{"compound": "tetragonal GeSc2S2Te2", "space_group": "I-4m2, No. 119", "method": "DFT (LDA)", "mean electron effective mass [electron masses]": 0.47}